Simulation summary

Calculations on HCO adsorbed on Mo(110) precovered with 2.7 N(CH3)2 per nm² (1.12 nm² cell) with rev-vdW-DF2 yield a net charge of the adsorbed species by Bader analysis of -1.22 e, a work-function difference between the surface with and without the adsorbate of -0.02 eV and a maximum harmonic vibrational wavenumber of the adsorbate of 2897 cm^-1.
With DFT-PBEsol, we obtain for the band of the rock of SiH2 bonded to two Si (mixed with the wag of H bonded to two Si; motion of the slab's own bonds; the higher in wavenumber of 2 such; one mode per cell) at the reacting site after the step Si2H6(g) → Si2H5* + H* (at the two atoms of one dimer (bare Si and bare Si)) on clean Si<sub>0.75</sub>Ge<sub>0.25</sub>(001)-2×1 (lateral cell size 2.4 nm²) (remark: not checked against measurements; the product may have lower forms) an out-of-plane IR intensity per cell of 1.5 km/mol.
Calculations on the reaction SiCl* → Cl* + Si* on Si-terminated NbSi2(10-12) precovered with 3.9 N per nm² (simulation cell of 1.53 nm² in the surface plane) with rev-vdW-DF2 (remark: the layer has a lower arrangement that the search missed; the surface itself rearranges; the search may have missed a lower arrangement of the layer) yield a breaking Si-Cl bond distance at the TS of 2.62 Å, an abs(ν<sub>imag</sub>) at the TS, rigid slab of 72 cm^-1, a net atomic Bader charges summed over the adsorbate in the transition state of -0.54 e and a ZPVE correction to the forward barrier height of -0.02 eV.
With rev-vdW-DF2, we obtain for an ordered monolayer of the thiol C12H26S (R-SH → RS* + ½ H2, R = dodecyl) on pristine (111) facet of Al (4.15 × 10¹⁴ molecules/cm², 2 per cell) (remark: not checked against measurements) a work function Φ of the uncoated substrate of 4.23 eV.